First-principles data

compound	space group	theory	remark	formation energy [eV/atom]	experiment
PtNi2Cu3	P-6m2	r²SCAN	-	0.04	-
NaZnAsO$_4$	I$\bar{4}$, #82	LDA	doubtful: it includes the strain energy of another functional's geometry	-1.62	-
LaSnSe	P4/nmm, #129	BEEF-vdW	doubtful: it includes the strain energy of another functional's geometry	-1.35	-
TaSe$_4$	P4/mcc, #124	r2SCAN+rVV10	doubtful: it includes the strain energy of another functional's geometry	-0.56	-
Na$_3$Bi	P$\bar{3}$c1, #165	SevenNet-0 (machine-learned potential)	-	-0.38	Na3Bi (hexagonal, P63/mmc): formation enthalpy -45.5 kcal/mol (298 K)
ScGe$_3$	Cmcm, #63	LDA	doubtful: it includes the strain energy of another functional's geometry	-0.45	-
Zn4SSePoTe	I-4	r²SCAN	-	-0.62	-
Hf$_5$C$_4$N	I4/m, #87	PET-OMat-S (machine-learned potential)	-	-1.22	-
Ru$_2$CoNi$_2$Al$_3$	R3m, #160	HSE06	doubtful: it includes the strain energy of another functional's geometry	-0.64	-
Y3ScAl2N6	C2/m	MACE-MPA-0 (machine-learned potential)	-	-1.40	-
Be$_2$Re	P6$_3$/mmc, #194	PET-OMat-S (machine-learned potential)	-	-0.39	-
Hf$_2$Pd$_3$Ag	P4mm, #99	r2SCAN+SOC	doubtful: it includes the strain energy of another functional's geometry	-0.67	-
Cs$_2$CuMnI$_6$	I4/mmm, #139	r2SCAN+rVV10	-	-1.25	-
HfAu2Al	P63/mmc	HSE06	doubtful: it includes the strain energy of another functional's geometry	-0.52	-
Cu2MnSiS4	I-42m	HSE06	doubtful: it includes the strain energy of another functional's geometry	-0.74	-
Fe$_2$Co$_4$Pd$_3$Pt$_3$	Cm, #8	SevenNet-l3i5 (machine-learned potential)	-	0.03	-